Calculations on (B, F) co-doped anatase TiO2 (1 B_Ti + 1 F_O in 16 f.u.) (minimum-energy configuration among those examined, symmetry P1, at zero applied stress) with DD-PBE0 on r2SCAN+rVV10 geometries (remark: not checked against measurements) yield a theoretical E_g of 3.7 eV.
Calculations on a single Au adatom on Pt(111) under 1.5% of biaxial tension with transition-state theory on PBEsol (remark: not checked against measurements) yield a surface-diffusion hop rate per path, lowest-barrier direction, 25 °C of 1.6e+08 s⁻¹, a surface-diffusion hop rate per path, lowest-barrier direction, 100 °C of 1e+09 s⁻¹, a surface-diffusion hop rate per path, lowest-barrier direction, 250 °C of 8.4e+09 s⁻¹ and a surface-diffusion hop rate per path, lowest-barrier direction, 400 °C of 2.7e+10 s⁻¹.
With BEEF-vdW on rev-vdW-DF2 geometries, we obtain for an ordered monolayer of the alkene C6H12 (Si-H* + R-CH=CH2 → Si-CH2CH2R*, R = butyl) on H-passivated Si(110) surface with one H per top-layer Si (4.79 × 10¹⁴ molecules/cm², 2 per cell) (remark: not checked against measurements) an average reaction energy per adsorbate (uncoated surface and gas as reference, negative = favourable) of -1.38 eV.
Calculations on bond cleavage in isolated TaCl4(NiPr2)⁻ giving TaCl4⁻ + NiPr2 with ωB97M-V//ωB97X-D3(BJ) (remark: not checked against measurements; a ground state's spin is unsure) yield a dissociation energy at 0 K of 3.35 eV.
With TASK on r2SCAN geometries, we obtain for beryllium-doped cubic BN (space group F-43m), 6.25% B-site substitution, 5.3×10²¹ cm⁻³ (periodic neutral impurities, r2SCAN lattice of the undoped host, spin-orbit coupling neglected) (remark: the same calculation in HSE06 missed its lab check) a theoretical ΔE_g on doping (host-like band edges) of 0.026 eV.
Calculations on the reaction Si-N + H2 → Si-H + H-N of one molecule with one Si-N bond in amorphous-phase Si4O5N2 (a 1.84-Å bond chosen so that both the transition state and the product are low in energy, with 3 O and 1 N on the attacked Si and 3 Si on the leaving N at 110° and 142° to the bond) with rev-vdW-DF2 on r2SCAN+rVV10 geometries (remark: not checked against measurements; a learned potential made the glass) yield an energy of the molecular precursor state relative to the gas-phase molecule plus the empty glass of 0.39 eV.
With binary-encounter-Bethe (BEB) theory on Hartree-Fock orbitals with an ωB97M-V threshold, we obtain for gaseous SiH3(iBu) (name: isobutylsilane) (remark: this method missed its lab check) a maximum total electron-impact ionization cross section of 14.8 Å².
Calculations on platinum interstitial in amorphous TiSi (inserted into the largest voids, then relaxed, average over sites) with DFT-r2SCAN (remark: a learned potential made the glass) yield a q_Bader(Pt) at the lowest-barrier saddle point of -1.94 e, a Bader volume of Pt at the transition state of the easiest hop of 23.0 Å³, a magnetic moment of Pt at the saddle point of the jump with the lowest migration barrier of 0 μB and a nearest-neighbour distance of Pt at the saddle point of the lowest-barrier hop of 2.36 Å.